Calculated properties

Calculations on a Zn atom (bonded to 4 O at 1.85 to 2.06 Å) in amorphous In-Zn-O with In:Zn = 1:3 (melt-quench model no. 4, without defects) with LAK on r2SCAN geometries (remark: such values missed their lab check; a learned potential made the glass) yield an electric quadrupole interaction constant C_Q(⁶⁷Zn) of -31.8 MHz. Calculations on a Zn atom (bonded to 5 O; to 4 O without the defect; 2.57 Å from the defect) at interstitial H (charge +1; as a hydroxyl; nearest metals Ga at 2.3 Å, Zn at 2.5 Å, Zn at 2.6 Å, Ga at 2.6 Å and Zn at 2.8 Å) in amorphous phase of InGaZnO$_{4}$ (270 K/ps quench) with LAK on r2SCAN geometries (remark: such values missed their lab check; a learned potential made the glass; includes a lasting rearrangement of the glass) yield an electric quadrupole interaction constant C_Q(⁶⁷Zn) of -31.0 MHz. Calculations on a Zn atom (bonded to 4 O; 3.46 Å from the defect) at an O vacancy holding two H (charge 0; as two H on metals; the missing O was bonded to 1 In, 1 Ga and 2 Zn; nearest metals In at 1.9 Å, Ga at 2.0 Å, Zn at 2.1 Å, Zn at 2.2 Å and Zn at 3.6 Å) in amorphous In-Ga-Zn-O (In:Ga:Zn = 2:1:1) with LAK on r2SCAN geometries (remark: such values missed their lab check; a learned potential made the glass) yield an electric quadrupole interaction constant C_Q(⁶⁷Zn) of 24.5 MHz. Calculations on a Zn atom (bonded to 4 O; 3.11 Å from the defect) at an O vacancy holding one H (charge +1; as H on metal; the missing O was bonded to 4 Zn; nearest metals Zn at 1.8 Å, Zn at 1.8 Å, Zn at 2.4 Å, Zn at 2.9 Å and Zn at 3.1 Å) in amorphous In-Zn-O with In:Zn = 1:5 with LAK on r2SCAN geometries (remark: such values missed their lab check; a learned potential made the glass) yield an electric quadrupole interaction constant C_Q(⁶⁷Zn) of 12.4 MHz. With HSE06 on r2SCAN geometries, we obtain for a Zn atom (bonded to 4 O; 3.62 Å from the defect) at interstitial H (charge -1; as H on metal; nearest metals Zn at 1.7 Å, In at 2.0 Å, Zn at 2.4 Å, Zn at 3.1 Å and Ga at 3.3 Å) in amorphous In-Ga-Zn-O (In:Ga:Zn = 1:1:4) (remark: such values missed their lab check; a learned potential made the glass; usually not the lowest form at this charge) an electric quadrupole interaction constant C_Q(⁶⁷Zn) of 27.8 MHz. With HSE06 on r2SCAN geometries, we obtain for a Zn atom (with a share of the trapped electrons; neighbours O at 1.94 and 2.09 Å; nearest metal Zn at 2.36 Å; 2.7 Å from the defect) at interstitial H (charge -1; as a hydroxyl; nearest metals Zn at 2.4 Å, Ga at 2.4 Å, Zn at 2.4 Å, Zn at 2.7 Å and Zn at 2.7 Å) in amorphous Ga-Zn-O with Ga:Zn = 1:2 (remark: such values missed their lab check; a learned potential made the glass; metals trap two of the electrons, and in HSE06 such forms are almost never as stable as charge +1; the sign means little, as η is near 1) an electric quadrupole interaction constant C_Q(⁶⁷Zn) of 41.3 MHz and an asymmetry parameter η of the electric field gradient tensor of 0.92. With HSE06 on r2SCAN geometries, we obtain for a Zn atom (bonded to 4 O; 3.83 Å from the defect) at interstitial H (charge +1; as a hydroxyl; nearest metals In at 2.6 Å, In at 2.6 Å, In at 3.0 Å, Ga at 3.2 Å and In at 3.8 Å) in amorphous In-Ga-Zn oxide (In:Ga:Zn = 3:1:1) (remark: such values missed their lab check; a learned potential made the glass) an electric quadrupole interaction constant C_Q(⁶⁷Zn) of 33.0 MHz. Calculations on a Zn atom (bonded to 5 O; 3.40 Å from the defect) at interstitial H (charge +1; as a hydroxyl; nearest metals Ga at 2.3 Å, Zn at 2.5 Å, In at 2.6 Å, In at 2.9 Å and Ga at 2.9 Å) in amorphous In-Ga-Zn oxide (In:Ga:Zn = 1:3:6) with LAK on r2SCAN geometries (remark: such values missed their lab check; a learned potential made the glass) yield an electric quadrupole interaction constant C_Q(⁶⁷Zn) of 19.4 MHz. With LAK on r2SCAN geometries, we obtain for a Zn atom (bonded to 3 O and 1 H; to 4 O without the defect; 1.99 Å from the defect) at an O vacancy holding one H (charge +1; as H on metal; the missing O was bonded to 2 In and 2 Zn; nearest metals Zn at 2.0 Å, In at 2.2 Å, Zn at 2.2 Å, In at 2.3 Å and Ga at 3.7 Å) in amorphous In-Ga-Zn-O (In:Ga:Zn = 5:1:6) (remark: such values missed their lab check; a learned potential made the glass; the sign means little, as η is near 1) an electric quadrupole interaction constant C_Q(⁶⁷Zn) of -41.0 MHz. With LAK on r2SCAN geometries, we obtain for a Zn atom (bonded to 4 O at 1.90 to 2.06 Å) in amorphous In-Zn oxide (In:Zn = 1:2) (defect-free, quenched sample 1) (remark: such values missed their lab check; a learned potential made the glass; the sign means little, as η is near 1) an electric quadrupole interaction constant C_Q(⁶⁷Zn) of 20.2 MHz. With HSE06 on r2SCAN geometries, we obtain for a Zn atom (bonded to 4 O; 3.53 Å from the defect) at an O vacancy (charge +2; the missing O was bonded to 3 In and 1 Zn; nearest metals Zn at 2.1 Å, In at 2.4 Å, In at 2.6 Å, In at 2.7 Å and Zn at 2.8 Å) in amorphous In-Zn oxide (In:Zn = 1:1) (remark: such values missed their lab check; a learned potential made the glass) an electric quadrupole interaction constant C_Q(⁶⁷Zn) of 34.0 MHz. Calculations on a Zn atom (bonded to 5 O; 3.97 Å from the defect) at an O vacancy holding one H (charge +1; as H on metal; the missing O was bonded to 1 Ga and 2 Zn; nearest metals Ga at 1.9 Å, Zn at 2.0 Å, Zn at 2.3 Å, In at 3.0 Å and Ga at 3.4 Å) in amorphous In-Ga-Zn-O (In:Ga:Zn = 5:1:3) with r2SCAN meta-GGA (remark: such values missed their lab check; a learned potential made the glass) yield an electric quadrupole interaction constant C_Q(⁶⁷Zn) of 19.0 MHz and an asymmetry parameter η of the electric field gradient tensor of 0.46. Calculations on a Zn atom (bonded to 4 O; to 3 O without the defect; 3.60 Å from the defect) at interstitial H (charge -1; as H on metal; nearest metals Ga at 1.6 Å, Zn at 2.1 Å, Zn at 3.0 Å, In at 3.2 Å and Zn at 3.3 Å) in amorphous In-Ga-Zn-O (In:Ga:Zn = 1:1:2) with HSE06 on r2SCAN geometries (remark: such values missed their lab check; a learned potential made the glass; usually not the lowest form at this charge; includes a lasting rearrangement of the glass; the sign means little, as η is near 1) yield an electric quadrupole interaction constant C_Q(⁶⁷Zn) of 23.1 MHz. With LAK on r2SCAN geometries, we obtain for a Zn atom (bonded to 4 O at 1.95 to 2.02 Å) in amorphous In-Ga-Zn oxide (In:Ga:Zn = 2:1:2) (defect-free, quenched sample 3) (remark: such values missed their lab check; a learned potential made the glass; the sign means little, as η is near 1) an electric quadrupole interaction constant C_Q(⁶⁷Zn) of -14.2 MHz. Calculations on a Zn atom (bonded to 5 O; 3.73 Å from the defect) at an O vacancy holding one H (charge -1; as H on metal; the missing O was bonded to 1 In, 2 Ga and 1 Zn; nearest metals Ga at 1.3 Å, In at 1.7 Å, Zn at 2.7 Å, Ga at 3.1 Å and Zn at 3.3 Å) in amorphous In-Ga-Zn-O (In:Ga:Zn = 2:1:3) with LAK on r2SCAN geometries (remark: such values missed their lab check; a learned potential made the glass; metals trap two of the electrons, and in HSE06 such forms are almost never as stable as charge +1) yield an electric quadrupole interaction constant C_Q(⁶⁷Zn) of 15.3 MHz. With r2SCAN meta-GGA, we obtain for a Zn atom (neighbours O at 1.91, 1.94, 1.96 and 2.15 Å; nearest metal Ga at 2.90 Å; 3.14 Å from the defect) at an O vacancy (charge +2; the missing O was bonded to 3 Ga; nearest metals Ga at 2.0 Å, Ga at 2.1 Å, Ga at 2.2 Å, Zn at 2.7 Å and Zn at 3.1 Å) in amorphous In-Ga-Zn-O (In:Ga:Zn = 1:2:1) (remark: such values missed their lab check; a learned potential made the glass) an electric quadrupole interaction constant C_Q(⁶⁷Zn) of 27.5 MHz and an asymmetry parameter η of the electric field gradient tensor of 0.58.